Simulation summary

amorphous Al2O3, reaction Al-O + NH3 → Al-NH2 + H-O of one molecule with one Al-O bond, at one 1.91 Å bond picked as typical, with the attacked Al bonded to 5 O, and the leaving O to 4 Al at angles of 91°, 92° and 156° to the bond, with the molecule beside it, before it reacts; r2SCAN+rVV10 (remark: a learned potential made the glass; other bonds change too; the starting state may be no true minimum); separation between the Al under attack and the departing O: 1.89 Å; r(Al_attacked–N_molecule): 3.07 Å; N(molecule)–H(transferred) distance: 1.02 Å; distance of the transferred hydrogen atom from the leaving oxygen atom: 4.90 Å
(101) surface of α-cristobalite SiO₂ with a single-silanol density of 4.9 nm⁻², C atom (in C2H8NSi; bonded to 2 H, N and C) of the adsorbed product of the step O-SiH2(NEt2)* → O-SiH2(NHEt)* + CH2=CH2 (earlier: SiH2(NEt2)2 binds at O-H and loses NEt2 as HNEt2), at a coverage of 0.61/nm²; r2SCAN ΔSCF on r2SCAN+rVV10 geometries (remark: not checked against measurements; the product may have lower forms); core-level C 1s binding-energy shift (relative to C bonded to 2 H, N and C in gaseous SiH2(NEt2)2): 0.52 eV; initial-state part of the C 1s shift (relative to C bonded to 2 H, N and C in gaseous SiH2(NEt2)2): 0.89 eV; final-state (screening) part of the C 1s shift (relative to C bonded to 2 H, N and C in gaseous SiH2(NEt2)2): -0.37 eV
beta-trisilicon tetranitride [P6₃/m, No. 176], interstitial silicon, charge +3, spin 1/2, about Cs symmetry, nucleus: Si with 3 N at 1.74 to 1.93 Å and 1 Si at 2.46 Å, part of the defect and with the most spin; r2SCAN on HSE06 geometries; ∫(ρ↑ − ρ↓) dV over the atom's Voronoi cell: 0.567 electrons
bare (100) face of TiN vs. amorphous Al₂O₃ with 7.2 OH per nm², initial uptake of MoOCl4 after the inhibitor butanal (100 Pa; a layer with a one-molecule gap in each cell wherever it stays), gas-phase precursor at a pressure of 10 Pa; transition-state theory on rev-vdW-DF2//r2SCAN+rVV10 (no better than guessing on published processes) (remark: this method missed its lab check on sticking probabilities; first steps on ideal surfaces, not a film's selectivity; one patch of a glass that a learned potential made; the slab has a lower form; this approach missed its lab check on selectivity; uptake on Al2O3 is rough; uptake on TiN(100) is rough); log₁₀(r(TiN(100))/r(Al₂O₃)), T = 250 °C: 0.0
electron-attachment-induced cleavage of vapor-phase POBr₂ into neutral PBr₂ and the atomic oxygen anion; ωB97M-V//ωB97X-D3(BJ) (remark: not checked against measurements); thermochemical threshold at 0 K: 3.34 eV
gas-phase dissociation GaMe2(NHMe)⁻ → GaMe(NHMe) + CH3⁻; ωB97M-V//ωB97X-D3(BJ) (remark: not checked against measurements; the ion is at best metastable); E_diss at 0 K: 2.90 eV
AlHF2 adsorbed on Rh(111); detailed balance with unit sticking on r2SCAN+rVV10//rev-vdW-DF2 (remark: the same calculation in rev-vdW-DF2 missed its lab check on binding energies; a bond is so stretched that an adsorbate may be little more than its pieces; the slab's lower magnetic state isn't used); lg(k_des/s⁻¹) at T = 200 °C: -13.1; lg(k_des/s⁻¹) at T = 300 °C: -8.1; lg(k_des/s⁻¹) at T = 400 °C: -4.6
the gas-phase dissociation SiMe3(SH) → SiMe2(SH) + CH3; B2GP-PLYP-D3(BJ)//ωB97X-D3(BJ) (remark: not checked against measurements); bond dissociation energy at 0 K: 3.78 eV
ZnSe (zinc monoselenide) [F4̄3m, No. 216], substitutional As on the Se site at the (111) intrinsic stacking fault, q = -1; DFT (r2SCAN); Bader charge of As at the site nearest the fault plane: -0.82 e; d_min(As–X) at the site nearest the fault plane, X = any neighboring atom: 2.36 Å; Bader charge on As in the bulk-like region far from the fault: -0.81 e; shortest bond length of As in the bulk-like region away from the fault: 2.356 Å
gas-phase ion-pair formation e⁻ + MoCl(PMe3)2 → Mo(PMe3)2⁺ + Cl⁻ + e⁻; ωB97M-V//ωB97X-D3(BJ) (remark: not checked against measurements); thermochemical threshold at 0 K: 5.33 eV
Si–H bond scission by H₂F₃⁻(aq) in the Si(OSiH₃)₃–H cluster representing the native oxide of Si, 3 additional explicit water molecules, 1 M etchant, associative mechanism; ωB97M-V/C-PCM//B3LYP-D4 (remark: this method missed its lab check); ΔG(separated reactants → product complex) at 25 °C: -75.6 kJ mol⁻¹
gas-phase DI process e⁻ + Rh(NH₂)(OAc)₂ → 2e⁻ + Rh(NH₂)(OAc)⁺ + OAc; ωB97M-V//ωB97X-D3(BJ) (remark: not checked against measurements); thermochemical threshold at 0 K: 11.16 eV